{"compound": "intermetallic La2Pt3AuZn4", "space_group": "P-4m2", "method": "r2SCAN", "absorption of a small sphere in water (400 to 700 nm) [μm²/μm³]": 22, "absorption of a small sphere in water (700 to 1350 nm) [μm²/μm³]": 5.2}